Crystal & System & Theory & Remark & Calculated mean energy of the Ce f level in the gap (above the valence band edge) [eV] & Calculated bottom of the Ce f level in the gap (above the valence band edge) [eV] & Calculated top of the Ce f level in the gap (above the valence band edge) [eV] & Filling of the Ce f level in the gap [%] & Share on Ce of the Ce f level in the gap [%] \\
\hline
Zn$_2$SnO$_4$ (P$_{4122}$) doped with 3.1×10^21 cm^-3 Ce on Sn sites (25% substitution) & without spin-orbit coupling, periodic arrangement of neutral dopant atoms, undoped bulk r2SCAN cell dimensions & TASK on r²SCAN geometries & not checked against measurements & 2.93 & 2.49 & 3.56 & 0.0 & 95 \\